First-principles data

## amorphous InGaZnO4 (cooled at 270 K/ps), Zn atom (with a share of the trapped electrons; neighbours O at 1.98, 2.12 and 2.14 Å; nearest metal Zn at 2.57 Å; 1.67 Å from the defect) at an O vacancy (charge 0; the missing O was bonded to 1 In and 2 Zn; nearest metals Zn at 1.7 Å, Zn at 1.7 Å, In at 2.5 Å, Ga at 3.6 Å and Zn at 3.6 Å)
HSE06 ΔSCF on r²SCAN geometries results
remark: not checked against measurements; a learned potential made the glass
core-level Zn 2p binding-energy shift (relative to its element's mean in the defect-free film): -0.40 eV